DFT results

HSE06 predicts that the Al2InNAs2 (010) surface [Cm] (t_film = 3.7 Å) has an ionisation energy of 6.06 eV.
HSE06 gives VRb2F2Br4 [I4/mmm] a computed VBM–CBM gap of 2.38 eV.
PBEsol gives NbW5Mo4 [P4/mmm] a lowest q = 0 optical phonon frequency ν_opt (minus sign if imaginary) of 57.97 1/cm.
DD-PBE0 predicts that a neutral Cl vacancy (next to 1 Fr and 5 Tl) in FrTl2Cl3 [I4/mmm] (30-atom cell) has a computed largest energy gap near the Fermi level of 3.092 eV, a computed HOMO-LUMO gap of 1.686 eV, a M_tot per cell of 1 μB and a maximum site-projected spin moment of 0.233 μB.
GAM predicts that AlCo2Si2 [P-3m1] has an electronic DOS in a window of about ±0.4 eV centered on the Fermi energy of 0.343 states/eV per atom.
mBEEF predicts that La3Y2ScO6 [C2/m] (remark: doubtful: it includes the strain energy of another functional's geometry) has an excess enthalpy over a mechanical mixture of R-3m LaYO2 and R-3m LaScO2 of 2.865 meV atom⁻¹.
LDA predicts that Ga4RhLaSi2 [P4/mmm] has a volume of 17.6 Å³/atom.
PBEsol predicts that a neutral Ge-on-Si antisite (next to 6 Ni and 3 Pt) in Pt3Ni5GeSi3 [Pm] (24-atom cell) has an electronic DOS in a window of about ±0.4 eV centered on the Fermi energy of 0.261 states/eV per atom.
HLE16 predicts that a substitutional Ag impurity at the Al site in wurtzite AlN (1 out of 36) has a M_tot per cell of 1.996 μB and a maximum site-projected spin moment of 0.380 μB.
r2SCAN+rVV10 predicts that NiIn15Se16 [P3m1] (remark: doubtful: the moment doesn't fit the electron count, so bands are partly filled on this k-mesh) has a maximum site-projected spin moment of 0.925 μB.
r2SCAN gives a substitutional K impurity at the Y site in YB6 [Pm-3m] (1 out of 4) an electronic DOS in a window of about ±0.4 eV centered on the Fermi energy of 0.084 states/eV per atom.
optB86b-vdW+SOC gives the Al5Ni2Co2Ir (110) surface [P4mm] (t_film = 4.1 Å) a magnetization M of 0.12 μB per atom.
HSE06 gives Fe5Ag4Ni [Pmmm] a magnetization M of 1.65 μB per atom.
LDA predicts that the MoWNb2 (110) surface [F-43m] (t_film = 9.0 Å) has a work function of 4.74 eV.
MACE-MPA-0 (machine-learned potential) gives Ba3Lu4O9 [R3] an E_form of -3.41 eV atom⁻¹.
HISS+SOC gives the SnPb3Se4 (010) surface [C2/m] (t_film = 8.6 Å) a computed Eg^dir of 1.273 eV.
r2SCAN gives Al substituting for Ge (site 2 of 7) in Sn3Ge7Si6 [Cm] (1 in 14) a substitutional energy of 0.33 eV.
N12 predicts that Fr4OCl2 [I4/mmm] (remark: doubtful: it includes the strain energy of another functional's geometry) has an E_form of -1.34 eV atom⁻¹.
vdW-DF2 gives ScFrSe2 [P6_3/mmc] (remark: doubtful: it includes the strain energy of another functional's geometry) an E_form of -1.56 eV atom⁻¹.
r2SCAN+rVV10 predicts that NiCO5 [P1] has an a-axis lattice constant of 3.092 Å, a unit-cell parameter b of 4.427 Å, a unit cell dimension c of 5.662 Å, a mass density of 3.298 g/cc, a ⟨dNN⟩ of 1.357 Å and an avg. interlayer spacing of 5.557 Å.
PBEsol gives Al2GaP2Sb [Cm] an E_form of -0.34 eV atom⁻¹.
PET-OMat-S (machine-learned potential) gives Pt8Ta [I4/mmm] (remark: without LO-TO splitting) a top zone-centre optical mode of 171 1/cm.
PBEsol predicts that a substitutional Ga impurity at the Si site (6-fold site) in Nb10Si7 [P-31m] (1 out of 14) has an electronic DOS in a window of about ±0.4 eV centered on the Fermi energy of 0.504 states/eV per atom.
PBEsol gives Sn2Al2GaRhSc3 [Amm2] a lowest q = 0 optical phonon frequency ν_opt (minus sign if imaginary) of 102.1 1/cm.